Task: estimate the rev-vdW-DF2 result for the band of the O-H stretch of weakly hydrogen-bonded OH bonded to Si (3 modes per cell) at the reacting site after the step O-SiMe3* + SiCl4 → O-SiCl3* + SiMe3Cl (earlier: SiMe3(NMe2) binds at O-H and loses NMe2 as HNMe2) on α-cristobalite SiO2(101) with 4.9 single silanols per nm² (1.6 nm² cell) (remark: the product may have lower forms).
Answer: mean length of the stretching bonds 0.975 Å